We ran HSE on the Y-H pair (Y_{Al}–H_{i}) in α-Al2O3 (charge 0, spin 1/2, about C1 symmetry, nucleus: O with 4 Al at 1.85 to 1.98 Å and 1 H at 2.06 Å, 2.06 Å from the atom with the most spin) (remark: this charge is never the stable one) and found that its oxygen-17 hyperfine interaction tensor eigenvalue closest to zero is -29.2 MHz, its ¹⁷O A-tensor eigenvalue of intermediate magnitude is -29.3 MHz, its ¹⁷O principal hyperfine coupling constant (largest in magnitude) is -56.3 MHz and its core-polarisation term of the isotropic ¹⁷O HFCC is 6.60 MHz.